Calculated properties

crystal  case  method  remark  isotropic ³⁹K hyperfine coupling a [MHz]  axial ³⁹K hyperfine coupling b (A∥ = a + 2b) [MHz]
β-gallium sesquioxide  K incorporated on the Ga sublattice, charge +2, spin 2, on the Ga site with 4 O at a mean 1.84 Å, about C1 symmetry, nucleus: K with 5 O at 2.23 to 3.12 Å, part of the defect, 2.23 Å from the atom with the most spin  PBEsol on HSE06 geometries  a lower, rearranged state exists; the ground state is unsure; the isotropic part lacks core polarization  6.18  -1.39